DFT results

one-monolayer-thick SnS nanosheet adopting the SnS structure type, at -2% strain along the zigzag axis with the other axis held, in a form that is relaxed from a start with the two planes slid opposite ways, and the metals close together between the chalcogens, on the polar form's lattice
functional: PBEsol
remark: not checked against measurements
energy relative to the polar form: 421.84 meV per 4-atom cell